1. NbTeS (P2/m): DFT-LDA (remark: doubtful: it includes the strain energy of another functional's geometry) alloy formation enthalpy from the P-3m1 parent compounds NbTe2 and NbS2 -10.47 meV atom⁻¹